1. elpasolite cesium sodium lanthanum bromide in Fm-3m: HSE calculated lowest direct bandgap 5.51 eV
2. rock-salt VN in Fm-3m: GGA-PBE net magnetization 0.0 μ_B/atom
3. cadmium tin diphosphide chalcopyrite: HSE calculated lowest direct bandgap 1.15 eV; vs observed: band gap 1.17 eV (chalcopyrite, 298 K, direct)
4. ferrous phosphite (FeHPO<sub>3</sub>) in P-1: r2SCAN+U (remark: the magnetic order is undecided) net magnetization 0.0 μ_B/atom
5. Hf<sub>9</sub>Ge<sub>5</sub>Te<sub>7</sub> in P3m1: r2SCAN+rVV10 crystal density 9.27 g/cm^3, energy relative to competing phases 36 meV atom⁻¹, atomisation energy per atom 5.50 eV atom⁻¹, DOS(E<sub>F</sub>) 0.41 per eV per atom
6. Mo<sub>2</sub>CoBe<sub>3</sub> in P6<sub>3</sub>/mmc: r²SCAN max. atomic moment 1.34 μ_B, spontaneous magnetization 0.00 T, magnitude of the spin polarization at the Fermi level 0.0 %, energy change from FM to the most stable non-FM ordering -97 meV per magnetic atom
7. Ag<sub>2</sub>MnSe<sub>2</sub> in P-3m1: r2SCAN+rVV10 bulk modulus B<sub>0</sub> 73 GPa
8. Nb<sub>3</sub>Si in I-4: GGA-PBE crystal density 7.43 g/cm^3, energy relative to competing phases 46 meV atom⁻¹, atomisation energy per atom 6.79 eV atom⁻¹, DOS(E<sub>F</sub>) 0.76 per eV per atom; vs observed: Nb3Si (Ni3P type): density 7.3 g/cm³
9. Na3GdO3 in Pmmm: r²SCAN crystal density 4.23 g/cm^3, energy relative to competing phases 49 meV atom⁻¹, atomisation energy per atom 4.47 eV atom⁻¹
10. Sr16Pb7TiO32 in P2/m: r²SCAN net magnetization 0.0 μ_B/atom
11. Co<sub>3</sub>PdN in Pm-3m: GGA-PBE ΔH<sub>f</sub> 0.0 eV atom⁻¹
12. TiPd<sub>2</sub> in P6<sub>4</sub>22: GGA-PBE crystal density 9.30 g/cm^3, energy relative to competing phases 31 meV atom⁻¹, atomisation energy per atom 4.84 eV atom⁻¹, DOS(E<sub>F</sub>) 1.04 per eV per atom